First-principles data

Crystal & Space group & Theory & Total EPC strength λ & Electron mean free path at room temperature [nm] \\
\hline
Ti3Al & Pmmn & DFT (PBEsol) & 0.481 & 2.280 \\